Simulation summary

CN2Nb6 [P-31m], (10-10)-oriented surface, 9.2 Å thick film | r2SCAN+SOC (remark: doubtful: it includes the strain energy of another functional's geometry) | surface energy: 2.78 J/m²
Ba2Li3N4Nb [C2/c], (001)-oriented surface, 14.3 Å thick film | r2SCAN+SOC | theoretical smallest direct gap: 2.023 eV
CoAgCu5 [P1], Fe substituting for Cu (next to 1 Ag, 1 Co and 10 Cu), 1 in 20 | HSE (remark: doubtful: it includes the strain energy of another functional's geometry) | substitution energy: 0.48 eV
FeCo3Ga2 [P4/mmm], Mn substituting for Fe, 1 in 4 | r²SCAN (remark: doubtful: the cells may be in different spin or electronic states, so their differences needn't come from the stated change) | density of states within about 0.4 eV of the Fermi level: 0.348 states/eV per atom | spin polarisation near the Fermi level: 8.37 % | net spin moment of the cell: 19.81 μB
wurtz-stannite Cu2MgSe4Si, Re_Si defect, on 1 of 4 sublattice sites | r2SCAN0 | theoretical widest gap near the Fermi level: 2.076 eV | theoretical gap between filled and empty levels: 2.076 eV | net spin moment of the cell: 1 μB | largest spin moment on one atom: 0.640 μB
RuNiCu [P3m1], neutral Ni vacancy, 27-atom cell | GGA-PBEsol | density of states within about 0.4 eV of the Fermi level: 1.213 states/eV per atom
O6ScY3 [R-3], In_Sc defect (site 1 of 2), on 1 of 4 sublattice sites | DSH | theoretical widest gap near the Fermi level: 7.264 eV | theoretical gap between filled and empty levels: 7.264 eV
Br4F2Rb2Ta [C2/m], Te_Br defect (site 2 of 2), on 1 of 16 sublattice sites | r2SCAN+SOC | density of states within about 0.4 eV of the Fermi level: 0.260 states/eV per atom
Ag5Pb2O6 [P-31m] | BLYP | density of states within about 0.4 eV of the Fermi level: 0.113 states/eV per atom
AsHfMo [P31m], O_i^{0} defect, 27-site supercell | WC | density of states within about 0.4 eV of the Fermi level: 0.411 states/eV per atom
AuNiBi2 [P-3m1] | SevenNet-l3i5 (machine-learned potential) | bulk modulus: 80 GPa
BGeNaO4 [I-4], (100)-oriented surface, 12.1 Å thick film | r²SCAN | ionization potential: 6.74 eV
Al5GaN5P [R3] | HSE | density: 3.578 g/cm³ | mean distance to the nearest neighbour: 1.938 Å | lattice constant a: 5.609 Å | lattice constant c: 15.62 Å | mean distance from Al to its 3 nearest neighbours: 1.917 Å | mean distance from Ga to its 3 nearest neighbours: 1.991 Å
nickel, (111)-oriented surface, 6.0 Å thick film | GGA-PBEsol | net magnetic moment: 0.65 μB per atom
Mo2Ta2W [Fmm2] | GGA-PBEsol | volume: 16.2 Å³ per atom
InSbSe3 [Pnma], (100) surface, 5.0 Å film | PBEsol+D3(BJ) (remark: doubtful: it includes the strain energy of another functional's geometry) | surface energy: 0.47 J/m²
Fe2Si [P4/mmm] | GGA-PBEsol | net magnetic moment: 0.73 μB per atom
PbSSeSn [Cm] | GGA-PBEsol | lowest optical phonon at the zone centre (negative if imaginary): 34.06 cm⁻¹
EuH6Mg2 [P4/mmm], Co_Mg defect, on 1 of 8 sublattice sites | r²SCAN | net spin moment of the cell: 29 μB | largest spin moment on one atom: 6.701 μB
Ba3O9Sc4 [R-3m] | r²SCAN | volume: 14.5 Å³ per atom
zinc-blende GaP [F-43m], Cr substituting for Ga, 1 in 27 | M05-2X (remark: doubtful: the run may have ended in a false, metastable or unconverged electronic or spin state) | theoretical widest gap near the Fermi level: 3.996 eV | theoretical gap between filled and empty levels: 3.996 eV | net spin moment of the cell: 1 μB | largest spin moment on one atom: 1.320 μB [measured: undoped GaP (zincblende, F-43m): band gap = 2.25 eV (indirect)]
niobium [P6_3/mmc], (10-10)-oriented surface, 4.7 Å thick film | r²SCAN | mean distance to the nearest neighbour: 2.568 Å | distance between the film's outermost nuclei: 2.830 Å | shortest distance between two atoms: 2.527 Å
Nb2PdS6 [C2/m], V_Nb^{0} defect, 27-site supercell | optB88-vdW | density of states within about 0.4 eV of the Fermi level: 0.258 states/eV per atom
Ba2Ir3O9 [I23], F_O defect (site 1 of 2), on 1 of 18 sublattice sites | HSE | density of states within about 0.4 eV of the Fermi level: 0.252 states/eV per atom
Ti4MoN4 [I4/m], (100) surface, 6.6 Å film | GGA-PBEsol | work function: 3.07 eV
AuCu2Sn4, (0001) thin film, around 9 Å in thickness, indices relative to the ordered structure's axes, outermost Sn exchanged for Pb | GGA-PBEsol | theoretical band gap: 0.00 eV
AgO8Pd6Y [Pm-3], N_O defect, on 1 of 16 sublattice sites | GGA-PBEsol | substitution energy: 2.51 eV
K2BeO2 [P21/c], N substituting for O (next to 1 Be), 1 in 16 | GGA-PBEsol | substitution energy: 5.30 eV
Ge7S2Te5 [Cm], Bi_Te defect (site 3 of 5), on 1 of 15 sublattice sites | GGA-PBEsol (remark: doubtful: it relaxed to a cell whose proportions differ from the given one's by over 8%) | substitution energy: 1.09 eV
copper aluminate [Fd-3m], Nb_Al defect, on 1 of 8 sublattice sites | GGA-PBEsol | density of states within about 0.4 eV of the Fermi level: 0.461 states/eV per atom | spin polarisation near the Fermi level: -58.75 % | net spin moment of the cell: 2 μB | largest spin moment on one atom: 0.420 μB
CaGa3Ir [I4mm], (100)-oriented surface, 6.3 Å thick film | HSE (remark: doubtful: the cell's symmetry or starting geometry may have kept it from a lower structure) | work function: 3.89 eV
Cd4S3Se2Zn [C2] | HSE | density: 4.984 g/cm³ | mean distance to the nearest neighbour: 2.478 Å | lattice constant a: 13.14 Å | lattice constant b: 5.902 Å | lattice constant c: 9.305 Å | β of the conventional cell: 134.7 °